DFT results

O vacancy in a stack of orthorhombic Hf0.5Zr0.5O2 between W(001) electrodes, 4.0 Å from the electrode's outer plane at interface 2, in the orthorhombic Hf0.5Zr0.5O2, at a site bonded to 1 Hf + 2 Zr, 7.5×10¹³ per cm²; LAK (remark: one site in one model; not checked against measurements); formation energy at the electrode's Fermi level (against O2 molecules): 5.96 eV; scavenging energy to move this site's O into the electrode (negative if favourable) (between the electrode's inner atoms): 5.96 eV; energy to move this site's O to the nearer interface (negative if favourable): 1.05 eV
amorphous InGaZnO4 of low density (5.53 g/cm³), In atom (bonded to 4 O; to 5 O without the defect; 1.93 Å from the defect) at an O vacancy (charge 0; the missing O was bonded to 1 In, 1 Ga and 1 Zn; nearest metals Zn at 1.4 Å, Ga at 1.7 Å, In at 1.9 Å, Zn at 2.8 Å and Zn at 3.4 Å); LAK on r2SCAN geometries (remark: such values missed their lab check, which had only other elements; a learned potential made the glass); quadrupole coupling C_Q of ¹¹⁵In: -144 MHz
isolated system of one neutral nitrogen atom and one neutral scandium atom, lowest electronic state found, classical scattering by the repulsive part of the potential, by centre-of-mass energy; scalar-relativistic ωB97M-V (remark: not checked against measurements); momentum-transfer cross section (at 100 eV): 1.97 Å²
Al–N bond-breaking step in the wet etching of AlN (modeled by the Al(OH)₂(H₂O)-NHAl(OH)₂(H₂O) cluster) by aqueous HO₂⁻ with retention of the etchant's O–O bond, 3 further explicit waters, etchant at 1 mol/L, a path on which the metal first binds the new group; LC-ωPBE-D3(BJ)/SMD//B3LYP-D4 (remark: this method missed its lab check; includes the metal's uptake of water; the metal may hold too few waters; forms with a further bridge, which can be much lower, were left out); Gibbs energy of the reactant complex relative to the separated reactants (25 °C): -53.1 kJ/mol; Gibbs energy of the first transition state relative to the separated reactants (Al-O forms and 2 H transfers, 25 °C): -0.2 kJ/mol; Gibbs energy of the intermediate relative to the separated reactants (with the bond whole and a new group other than water on the metal, 25 °C): -40.1 kJ/mol; Gibbs energy of the second transition state relative to the separated reactants (Al-N breaks, 25 °C): 19.1 kJ/mol; Gibbs energy of the product complex relative to the separated reactants (25 °C): -71.2 kJ/mol
SiF(CH₃)₂* dissociation into SiFCH₃* and CH₃* on W(110); optB88-vdW//rev-vdW-DF2 (remark: not checked against measurements); reaction energy (each species adsorbed separately): -0.32 eV
crystalline InGaZnO₄ (R3m) at a substitutional Lu doping level of 1.4×10²¹/cm³ (In-site fraction 11.1%), crystal with Ga and Zn in separate layers, periodic array of neutral dopants, at the undoped r2SCAN lattice, no spin-orbit coupling; r2SCAN (remark: the same calculation in HSE06 missed its lab check); computed change in the band gap on doping (between the host-like band edges): 0.128 eV
conversion of cyclo[C(CH₃)CH₂CH₂CH₂CH]* to cyclo[C(CH₃)CH₂CH₂CHCH]* + H* over PtSi(011) (Si-terminated, axes chosen so that b < a < c); harmonic transition-state theory on r2SCAN+rVV10//rev-vdW-DF2 (remark: the same calculation in rev-vdW-DF2 missed its lab check on barriers; the saddle is mainly another motion than the bond's breaking); log10 of the forward rate constant in s⁻¹ (200 °C): 0.3; log10 of the forward rate constant in s⁻¹ (300 °C): 2.7; log10 of the forward rate constant in s⁻¹ (400 °C): 4.4; log10 of the backward rate constant in s⁻¹ (300 °C, per site at unit coverages): 0.0; log10 of the reaction probability per collision from the gas (300 °C): 0.0
Si(100)-(2×1), with one H on each dimer atom, reaction Ge2H6 → GeH2(GeH3)* + H* (opening one of the surface's Si-Si bonds), 1.18 nm² cell, gas at 10 Pa; transition-state theory on ωB97M-V//r2SCAN+rVV10 (remark: r2SCAN+rVV10 missed its lab check on sticking probabilities); Arrhenius activation energy of the reaction from the adsorbed state (250 °C): 2.58 eV; log10 of the rate constant of the reaction from the adsorbed state in s⁻¹ (250 °C): -12.1; log10 of the reverse rate constant in s⁻¹ (250 °C): -13.1; log10 of the reaction probability per collision (250 °C): -24.2
a-HfO₂-coated MoS₂ monolayer, Hf atom (bonded to 6 O at 1.92 to 2.42 Å; 5.7 Å into the amorphous HfO2 from the interface) in a stack; HSE06 on HSE06+D3(BJ) geometries (remark: one small model of the interface); intrinsic-atomic-orbital (IAO) charge of Hf (ground state): 1.51 e
amorphous mixed oxide of indium, gallium and zinc in the atomic proportions 1:3:2, O atom (bonded to 1 Ga and 3 Zn; to 1 Ga and 2 Zn without the defect; 3.77 Å from the defect) at an O vacancy (charge 0; the missing O was bonded to 1 Ga and 3 Zn; nearest metals Zn at 1.4 Å, Ga at 1.6 Å, Zn at 2.0 Å, Zn at 2.0 Å and Ga at 3.1 Å); HSE06 on r2SCAN geometries (remark: such values missed their lab check; a learned potential made the glass); quadrupole coupling C_Q of ¹⁷O: -4.10 MHz
adsorbed Ti adatom on a free-standing pentagonal PdSe₂ sheet one layer thick; r2SCAN+rVV10; most stable charge with Fermi level in mid gap: 0.00 e
an O vacancy with added S near the interface of amorphous HfO2 on amorphous In2O3, 0.6 Å into the amorphous In2O3 from interface 1; HISS (remark: one site in one model; a metastable level in HSE06; includes a wider rearrangement of the stack; the same calculation in HSE06 missed its lab check); transition level above valence band of amorphous In2O3 (+3/+2): 1.00 eV; transition level above valence band of amorphous In2O3 (+1/0): 1.47 eV
bare C54-TiSi2(001), butylphosphonic acid adsorbed, 1.57 nm² cell; optB88-vdW//r2SCAN+rVV10 (remark: not checked against measurements; the slab has a lower form); molecular adsorption energy (negative if bound): -2.42 eV
Rh (metallic rhodium) [Fm3̄m], S interstitial, under 1 bar of S2, if no compound forms; r2SCAN (remark: not checked against measurements); log10 of the solubility in S atoms per host atom (100 °C): -23.3; log10 of the solubility in S atoms per host atom (400 °C): -15.3; log10 of the solubility in S atoms per host atom (800 °C): -11.5
the aqueous equilibrium [Ni(H2O)6]²⁺ + C2H4NO2⁻ ⇌ [Ni(C2H4NO2)(H2O)4]⁺ + 2 H2O, ligand, in any protonation state: glycinate; PBE0-D3(BJ)/SMD//B3LYP-D4 with no outer waters (remark: the same calculation in ωB97M-V/SMD missed its lab check; the method's mean absolute error on like measurements is 8.8 log units); log10 of the binding constant at 25 °C: 16.0
a-SiO₂ (4.1 OH/nm²), intact adsorbed acetylacetone (enol), coverage 0.69 per nm²; r2SCAN on r2SCAN+rVV10 geometries (remark: one small patch, and a learned potential made the glass; the surface is metastable, as it has a lower form); shift of the vacuum level by the adsorbate (relative to the adsorbate-free surface): -0.13 eV
oxygen-deficient antipolar Pbca Hf₀.₅Zr₀.₅O₂ with cation fractions of 3.12% Al and 3.12% Y compensated by vacancies at 1.56% of the oxygen positions, stress-free, one quasi-random Hf15Zr15AlYO63 cell; r2SCAN (remark: not checked against measurements); shortest edge of the pseudocubic cell: 5.031 Å; middle edge of the pseudocubic cell: 5.088 Å; longest edge of the pseudocubic cell: 5.242 Å
w-AlN:Lu with Lu at 8.33% of cation sites, (0001) film at -3% biaxial strain, one quasi-random Al44Lu4N48 cell; PBEsol (remark: not checked against measurements); lattice constant a: 3.070 Å; lattice constant c: 5.123 Å
native-oxide model for ruthenium consisting of a disordered RuO₂ layer on Ru(0001) with 3.8 OH per square nanometre, reaction O-[C3H9Si]* + Hf(NMe2)4 → O-Hf(NMe2)3* + [C3H9Si]NMe2 (Hf(NMe2)4 = tetrakis(dimethylamido)hafnium) at a full inhibitor layer of (dimethylamino)trimethylsilane (bound by SiMe3(NMe2) + H* → SiC3H9* + C2H7N; 2.5 per nm²), less one molecule per cell,, 1.57 nm² cell; r2SCAN+rVV10 (remark: not checked against measurements; from a constrained structure, not a true saddle; one patch of a glass that a learned potential made; other bonds change too; the top may be a constrained point on the way into the layer); transition-state energy (relative to the separated reactants): 1.42 eV
reaction iPr-dad* → 2 CH3CH(CH3)NCH* on Ni(111), iPr-dad: 1,4-diisopropyl-1,4-diazabutadiene; optB88-vdW//rev-vdW-DF2 (remark: not checked against measurements); reaction energy (each species adsorbed separately): -0.09 eV
intermediate in the aqueous cleavage of the Si-O bond of Si(OH)F2-OH by water, 3 further explicit waters, in pure water, associative path; at this point: adduct; B3LYP-D4/C-PCM; Si-O distance (bond to the leaving group): 1.655 Å
amorphous In-Ga-Zn oxide (In:Ga:Zn = 1:2:1), O atom (bonded to 1 In and 2 Ga; 2.89 Å from the defect) at an O vacancy (charge +2; the missing O was bonded to 2 Ga and 1 Zn; nearest metals Zn at 2.2 Å, Ga at 2.3 Å, Ga at 2.3 Å, Ga at 3.0 Å and Ga at 3.2 Å); r2SCAN (remark: such values missed their lab check; a learned potential made the glass); quadrupole coupling C_Q of ¹⁷O: 6.47 MHz; field-gradient asymmetry η: 0.24
BN (boron nitride) [F4̄3m], B monovacancy, in its lowest form at each charge; DD-r2SCAN (remark: not checked against measurements); relaxation volume (charge -1, Fermi level at the valence band top): 1.7 Å³; relaxation volume (charge -1, Fermi level at the conduction band bottom): 1.1 Å³; slope of the formation energy with tensile biaxial strain in the (001) plane (charge -1, Fermi level at the valence band top, minimum over orientations): -107 meV/%; slope of the formation energy with tensile biaxial strain in the (001) plane (charge -1, Fermi level at the valence band top, maximum over orientations): -51 meV/%; slope of the formation energy with tensile strain under uniaxial stress along [110] (charge -1, Fermi level at the valence band top, minimum over orientations): -96 meV/%; slope of the formation energy with tensile strain under uniaxial stress along [110] (charge -1, Fermi level at the valence band top, maximum over orientations): -12 meV/%
AlN (0001) face covered with adsorbed hydrogen, reaction GaCl3(g) + H* → GaCl2* + HCl(g) (exchange with a surface group; the molecule's Cl atom bonds to the surface group's H atom, and the rest of the molecule stays on the surface) at a surface Al atom, H on three top atoms in four, 1.00 nm² cell; rev-vdW-DF2//r2SCAN+rVV10 (remark: not checked against measurements; other bonds change too); reverse barrier (from the adsorbed products): 1.34 eV
Pca2₁ Hf₀.₅Zr₀.₅O₂ with 3.12% Si on the cation sites, stress-free, one quasi-random Zr16Hf15SiO64 cell, single domain, axis 1 the long one and 3 along the polarization as counted from fluorite; HSE06 (remark: not checked against measurements); piezoelectric constant d33: -1.0 pm/V; piezoelectric constant d31: -4.3 pm/V; piezoelectric constant d32: -2.0 pm/V; piezoelectric constant d15: -3.0 pm/V; piezoelectric constant d24: 7.2 pm/V; piezoelectric constant d33,f of a clamped film (along c): -2.86 pm/V
HfZrO₄ (hafnium zirconate) [Pc], Hf-site Cu, polar orthorhombic phase, Hf and Zr in alternate (001) planes, charge +2, spin 3/2, about C1 symmetry, nucleus: Cu with 4 O at 1.80 to 1.87 Å, part of the defect, 2.78 Å from the atom with the most spin; HSE06 (remark: transition-metal guests' couplings missed their lab check; a lower, rearranged state exists); isotropic ⁶³Cu hyperfine coupling a: -5.22 MHz; axial ⁶³Cu hyperfine coupling b (A∥ = a + 2b): 1.24 MHz
wurtzite GaN [P63mc], Ru on Ga's site, net spin 0 μB at charge +1 and 1 μB at charge 0; DD-r2SCAN (remark: such values missed their lab check); relaxation energy (charge +1, from the geometry of charge 0): 0.68 eV; Huang Rhys factor (charge +1, from the geometry of charge 0): 13; effective phonon energy (charge +1, along the +1/0 configuration coordinate): 46 meV; relaxation energy (charge 0, from the geometry of charge +1): 0.68 eV; Huang Rhys factor (charge 0, from the geometry of charge +1): 14; effective phonon energy (charge 0, along the +1/0 configuration coordinate): 45 meV
a-Al₂O₃ (7.2 OH/nm²), reaction O-H* + RuCpEt(CO)2 → O-Ru(C5H5)(CO)2* + C2H6 (RuCpEt(CO)2 = dicarbonyl(cyclopentadienyl)(ethyl)ruthenium), 1.11 nm² cell; HSE06-D3(BJ)//r2SCAN+rVV10 (remark: r2SCAN+rVV10 missed its lab check on barriers; includes a surface proton's move; one patch of a glass that a learned potential made; the saddle may be that of another motion; the slab has a lower form); activation barrier (from the adsorbed state): 1.83 eV
monoclinic zirconium oxide [P2₁/c], complex of the H interstitial and the H interstitial, charge -1, spin 1/2, about C1 symmetry, nucleus: H with 1 O at 0.98 Å and 1 Zr at 2.40 Å, part of the defect, 2.4 Å from the atom with the most spin; PBEsol on HSE06 geometries (remark: this charge is never the stable one); isotropic ¹H hyperfine coupling a: 11.9 MHz; axial ¹H hyperfine coupling b (A∥ = a + 2b): 1.83 MHz; net spin on the atom (in its Voronoi cell): 0.014 electrons
polar orthorhombic (Pca21) ZrO2 with Be on 9.38% of the cation sites and compensating vacancies on 4.69% of the O sites, stress-free, one quasi-random Zr29Be3O61 cell; r2SCAN+rVV10 (remark: a more distorted form of the stress-free polar phase is lower); effective coordination number of Be: 3.3; mean bond length of Be: 1.602 Å; effective coordination number of Zr: 6.4; mean bond length of Zr: 2.132 Å; effective coordination number of O: 3.0; mean bond length of O: 2.060 Å
uncovered (111) face of copper, surface Cu atom (bonded to 9 Cu, and to Sn of the adsorbate; 0.1 Å below the adsorbate-free surface's top heavy atom) beside reacted SnI4 (split into I2Sn (on Cu) and 2 × I (on Cu)), coverage 1.14 per nm²; r2SCAN on r2SCAN+rVV10 geometries (remark: other products may be lower); Bader charge of Cu (ground state): -0.13 e; Bader charge of Cu (with the core hole, counting its charge): 0.36 e
isolated system of one neutral rhodium atom and one neutral hafnium atom, lowest electronic state found, relative to the separate atoms; scalar-relativistic r2SCAN (remark: not checked against measurements); interaction energy (0.35 Å apart): 10750.0 eV; interaction energy (0.4 Å apart): 7343.0 eV; interaction energy (0.45 Å apart): 5108.0 eV; interaction energy (0.5 Å apart): 3581.7 eV; interaction energy (0.6 Å apart): 1893.5 eV; interaction energy (0.7 Å apart): 1071.9 eV